At the PBE level, Cd$_{2}$ZnSe$_{2}$Te (P3m1) shows a Θ$_{D}$ (elastic) of 192.7 K. At the PET-MAD-S 1.6 (machine-learned potential) level, ordered Sn$_{0.0625}$Ge$_{0.1875}$Si$_{0.75}$ (Cm) shows a Θ$_{D}$ (elastic) of 462.5 K.